Pd2Si [P-62m], interstitial Zn | r²SCAN | Bader charge of Zn: 0.40 e | magnetic moment of Zn: 0 μB | relaxation volume: 15.7 Å³ | shortest Zn-Pd distance: 2.46 Å | shortest Zn-Si distance: 2.61 Å
(OH + H)/Ge(100)-(2×1) (one pair per dimer, all OH on one side of the row), Zn atom (in C2H5Zn; bonded to C, and to 2 O of the surface) of the adsorbed product of the step O-H* + ZnEt2 → O-ZnEt* + C2H6, coverage 0.78 × 10¹⁴ cm⁻² | r2SCAN on r2SCAN+rVV10 geometries (remark: the product may have lower forms) | Bader charge of Zn (ground state): 1.01 e | Bader charge of Zn (with the core hole, counting its charge): 1.57 e | adsorbate's gain of Bader electrons with the core hole (which overstates the charge transfer): 0.24
hydroxyl-terminated wurtzite ZnO(0001) with bridging OH at a surface density of 5.6 nm⁻², surface Zn atom (bonded to 5 O; 1.1 Å below the adsorbate-free surface's top heavy atom) beside intact adsorbed N2H4, coverage 0.92 × 10¹⁴ cm⁻² | r2SCAN on r2SCAN+rVV10 geometries (remark: the slab has an unscreened polarization field; a bond of the surface opens) | Bader charge of Zn (ground state): 1.33 e | Bader charge of Zn (with the core hole, counting its charge): 1.91 e